Calculated properties

* indium(III) antimonide (InSb) (No. 123), optimized from a Cmmm geometry: DFT-PBEsol E_f 0.1 eV per atom; vs observed: InSb (cubic, F-43m): formation enthalpy = -30.5 kJ/mol (298 K)
* Ga2 In3 N6 Sc1 (No. 12): rSCAN (remark: doubtful: it includes the strain energy of another functional's geometry) E_f -0.3 eV per atom
* Co1 F4 Fe1 (No. 65): DFT-PBE E_f -1.8 eV per atom
* CaSbCl (Fmmm): DFT-PBE E_f -1.3 eV per atom
* Mg1 Se1 Te2 Zn2 (No. 156): PET-MAD-S 1.6 (machine-learned potential) E_f -0.8 eV per atom
* Fe6 Ni5 Pt1 (No. 123): DFT-PBE E_f -0.1 eV per atom
* Cd1 Sn2 Y1 (No. 38): DFT-PBE E_f -0.3 eV per atom
* Ga3AlP3Sb (Pmm2): DFT-PBEsol E_f -0.3 eV per atom